We ran RPBE//r²SCAN+rVV10 on the reaction Hf(MeCp)2Me2 → Hf(MeCp)Me2* + MeCp* (Hf(MeCp)2Me2 = dimethylbis(methylcyclopentadienyl)hafnium) on clean Pt(111) (A = 1.07 nm² per cell) (remark: not checked against measurements; its electronic state is in doubt) and found that its energy of the adsorbed products relative to the separated reactants, with surface annealing is -0.07 eV.
We ran PBE0-D3(BJ) on r²SCAN+rVV10 geometries on the reaction Al-O + H2 → Al-H + H-O of one molecule with one Al-O bond in amorphous phase of Al$_{2}$O$_{3}$ (for cleavage of one 1.83 Å bond chosen for its low transition- and final-state energies, with attack on Al bound to 5 O and the leaving O bridging 3 Al at 118° and 148° to the cleaved bond) (remark: the same calculation in r2SCAN+rVV10 missed its lab check on reaction energies; a learned potential made the glass; other bonds change too; the search is unsure in glasses with a metal; includes a lasting rearrangement of the glass) and found that its Δ$_{r}$E relative to the infinitely separated molecule and glass, negative if exoergic is 0.26 eV.
When the reaction AlF* + H* → Al* + HF* on W(110) is calculated with r²SCAN+rVV10//rev-vdW-DF2 (remark: this method puts whole depositions too far uphill), the ΔE$_{r}$ (each adsorbed species calculated separately) is 2.60 eV.
When the elementary step BHOH* + * → BH* + OH* on Mo(111) is calculated with rev-vdW-DF2 (remark: not checked against measurements), the ΔE$_{r}$ (each adsorbed species calculated separately) is -0.09 eV.